Calculated properties

1. La$_4$Y$_6$Pd$_3$Pt intermetallic (space group P1): PET-OMat-S (machine-learned potential) transverse speed of sound in a polycrystal 1.799 km/s, elastic Debye temperature 195.7 K
2. Zn$_8$S$_2$TeSe$_5$ (space group Pm): Stillinger-Weber (force field) transverse speed of sound in a polycrystal 2.590 km/s, elastic Debye temperature 303.8 K
3. Bi$_6$O$_8$ICl (space group I4/mmm): MACE-MPA-0 (machine-learned potential) transverse speed of sound in a polycrystal 1.782 km/s, elastic Debye temperature 222.2 K
4. Co$_2$Ni$_3$ intermetallic (space group I4/mmm): DFT (PBEsol) (remark: doubtful: it relaxed to a cell whose proportions differ from the given one's by over 8%) transverse speed of sound in a polycrystal 3.610 km/s, elastic Debye temperature 548.8 K
5. HfSnGeSiO$_8$ (space group Imm2): DFT (PBEsol) transverse speed of sound in a polycrystal 3.820 km/s, elastic Debye temperature 580.0 K
6. Fe$_2$Rh$_3$Cu intermetallic (space group P$\bar{3}$m1): r2SCAN meta-GGA transverse speed of sound in a polycrystal 2.913 km/s, elastic Debye temperature 411.5 K
7. Cs$_2$SrPb$_2$Se$_4$ (cesium strontium lead selenide) (space group C2/m): DFT (PBEsol) transverse speed of sound in a polycrystal 1.297 km/s, elastic Debye temperature 131.3 K
8. Co$_2$Pt$_2$Ni$_4$Si$_3$Ge (space group I4mm): PET-OMat-S (machine-learned potential) transverse speed of sound in a polycrystal 2.491 km/s, elastic Debye temperature 360.4 K
9. Cs$_3$RbPd$_2$Se$_4$ (cesium rubidium palladium selenide) (space group Cm): SevenNet-l3i5+D3(BJ) (machine-learned potential) transverse speed of sound in a polycrystal 1.421 km/s, elastic Debye temperature 150.3 K
10. W2Cu3Pt9Ni2 (space group Fmm2): EAM (force field) transverse speed of sound in a polycrystal 1.722 km/s, elastic Debye temperature 240.2 K
11. CrNi$_5$ intermetallic (space group P$\bar{6}$2m): DFT (PBEsol) transverse speed of sound in a polycrystal 3.113 km/s, elastic Debye temperature 476.4 K
12. RbAg$_2$Cl$_3$ (rubidium silver chloride) (space group Immm): DFT (PBEsol) transverse speed of sound in a polycrystal 1.329 km/s, elastic Debye temperature 151.1 K
13. ZrTi$_2$Pt$_4$Si$_4$ (zirconium titanium platinum silicide) (space group Imm2): r2SCAN meta-GGA transverse speed of sound in a polycrystal 2.878 km/s, elastic Debye temperature 383.4 K
14. PdPt4Ag3 (space group Amm2): PET-OMAD-S (machine-learned potential) transverse speed of sound in a polycrystal 1.871 km/s, elastic Debye temperature 251.9 K
15. Be$_2$Ag$_4$SiGeTe$_8$ (space group Amm2): PET-OMat-S (machine-learned potential) transverse speed of sound in a polycrystal 1.695 km/s, elastic Debye temperature 183.9 K
16. SrLa$_2$CuAg$_5$ intermetallic (space group Amm2): PET-OMAD-S (machine-learned potential) (remark: doubtful: it relaxed to a cell whose proportions differ from the given one's by over 8%) transverse speed of sound in a polycrystal 1.535 km/s, elastic Debye temperature 179.9 K